r2SCAN gives tetragonal FeCu₂Al₃ (space group P4/mmm) an elastic modulus c11 of 216 GPa, an elastic modulus c12 of 100 GPa, an elastic modulus c13 of 96.6 GPa, an elastic modulus c33 of 197 GPa, an elastic modulus c44 of 121 GPa and an elastic modulus c66 of 133 GPa.